Simulation summary

Calculations on Ta2VS6 (C2/m) with DFT-HSE06 yield a calculated band gap of 0.26 eV.

Calculations on Nb2O5 (C2) with DFT-HSE06 yield a calculated band gap of 3.28 eV. Experimentally, Nb2O5 (phase not stated) has a band gap of 3.4 eV (n-type).